We ran r²SCAN+rVV10 with independent particles and HSE06's gap, at 589 nm on LaOBr₃ [Cmc2₁, #36] and found that its birefringence at 589 nm (if below the direct band gap) is 0.713 and its refractive index at 589 nm (for photon energies below the direct gap) is 2.16. When AcTeBr [P2₁/c, #14] is calculated with r²SCAN with independent particles and HSE06's gap, at 589 nm, the birefringence at 589 nm (if below the direct band gap) is 0.240 and the refractive index at 589 nm (for photon energies below the direct gap) is 2.42. When Ca₄AsCl₅ [Cmmm, #65] is calculated with r²SCAN with independent particles and HSE06's gap, at 589 nm, the birefringence at 589 nm (if below the direct band gap) is 0.030 and the refractive index at 589 nm (for photon energies below the direct gap) is 1.98. We ran r²SCAN+rVV10 with independent particles and HSE06's gap, at 589 nm on Rb₂Hg₃Sn₂F₁₂ [C2/m, #12] and found that its birefringence at 589 nm (if below the direct band gap) is 0.557 and its refractive index at 589 nm (for photon energies below the direct gap) is 1.90.